{"formula": "fluorinated monoclinic ZrO2(001), with 7.5 bridging F per nm²", "case": "surface Zr atom (bonded to 4 O and 2 F, and to Cl of the adsorbate; 0.9 Å below the adsorbate-free surface's top heavy atom) beside reacted SiMe3Cl (split into C3H9Si (on O) and Cl (on Zr)), coverage 0.93 per nm²", "xc": "HSE06 ΔSCF on r²SCAN+rVV10 geometries", "remark": "its lab check passed, but had no case like this; its calibration, in a metal, may not carry over; other products may be lower; less sure for a transition metal in a compound", "E_B(Zr 3d5/2) (adsorbate-free surface E_vac = 0, calibrated to one experimental line) [eV]": 188.32}